r²SCAN gives Zn9Ag2Y3 in Immm a mean Bader charge (Y) of 1.65 e, a mean Bader charge (Ag) of -0.61 e and a mean Bader charge (Zn) of -0.41 e.
r2SCAN+U shifted to the HSE06 gap gives FeF2 in Pbca a refractive index at long wavelengths of 1.58, an electronic permittivity of 2.50, a refractive index at 589 nm of 1.59, a birefringence at long wavelengths of 0.007, a birefringence at 589 nm of 0.007 and a Abbe number of 59. Experiment gives FeF2 (P42/mnm) a refractive index of 1.524 (at 589 nm, greatest principal value).
r²SCAN predicts that YbFr2F4 in I4/mmm has an interband ε2 (0.5 eV) of 0.15, an interband ε2 (0.75 eV) of 0.13, an interband ε2 (1 eV) of 0.22, an interband ε2 (1.25 eV) of 0.30, an interband ε2 (1.5 eV) of 0.51 and an interband ε2 (2 eV) of 0.26.
r²SCAN gives Zn2MgBa3 in P4/mmm a permittivity at 633 nm (ε1) of -3.3 and a permittivity at 633 nm (ε2) of 14.
r2SCAN+rVV10 gives TlCs6Sb3 in P2_1/m an energy of formation of -0.58 eV/atom.
r²SCAN predicts that TaAg2SbO6 in Fm-3m has an energy above hull of 52 meV/atom, a cohesive energy of 4.97 eV/atom, a density of 8.35 g/cm³ and a formation energy with spin-orbit coupling of -1.631 eV/atom.
r²SCAN predicts that Au8Mg2Sb in C2/m has a unscreened plasma energy of free electrons of 5.42 eV, a least unscreened plasma energy over polarisations of 5.17 eV, a plasmonic quality −ε1/ε2 at 633 nm of 0.93, a sunlight absorbed by an opaque piece of 26 %, a daylight through a 10 nm film of 23 % and a width of hyperbolic range of 0.00 eV.
r2SCAN+rVV10 gives Ag5SbTe6 in C2/m a resistivity times mean free path along worst axis of 20.0 ×10⁻¹⁶ Ω m².
r²SCAN predicts that PtPd9Y2 in P4/mmm has a unscreened plasma energy of free electrons of 3.55 eV, a least unscreened plasma energy over polarisations of 2.28 eV, a lowest plasmon of 8.49 eV, a plasmonic quality −ε1/ε2 at 633 nm of 0.01, a sunlight absorbed by an opaque piece of 42 % and a daylight through a 10 nm film of 30 %.
r2SCAN+rVV10 predicts that YBa3Se4 in Cmmm has a unscreened plasma energy of free electrons of 3.07 eV, a least unscreened plasma energy over polarisations of 2.93 eV, a lowest plasmon of 1.34 eV, an interband onset of 0.62 eV, a width of clear window above plasmon of 1.79 eV and a sunlight absorbed by an opaque piece of 72 %.
r2SCAN+rVV10 shifted to the HSE06 gap gives NdLaRb2S4 in P2/m (remark: 4f levels left out) an onset of direct absorption at 1 per μm of 3.56 eV, a theoretical onset above band gap of 0.28 eV, an onset of direct absorption at 10 per μm of 3.73 eV, a direct absorption at 589 nm of 0.00 per μm and an efficiency of an ideal solar cell 0.5 μm thick by direct absorption of 1.1 %.
r²SCAN gives BaAu2Zn3 in C2/m an electrons per atom (filled shells, Ba 5p) of 6.0, a band centre from the Fermi level (filled shells, Ba 5p) of -13.94 eV, an electrons per atom (filled shells, Au 5d) of 9.8, a band centre from the Fermi level (filled shells, Au 5d) of -4.88 eV, an electrons per atom (filled shells, Zn 3d) of 10 and a band centre from the Fermi level (filled shells, Zn 3d) of -7.61 eV.
HSE predicts that RaHg4F12 in Im-3m has a theoretical band gap of 0.00 eV.
r²SCAN gives Cu2Pt3Co in Cmmm a states at the Fermi level of 0.45 per eV per atom.
r²SCAN predicts that Sr3CaBi2O9 in P-1 has a bulk modulus of 111 GPa.
r²SCAN predicts that VGe in Cmcm has a resistivity times mean free path along worst axis of 130 ×10⁻¹⁶ Ω m².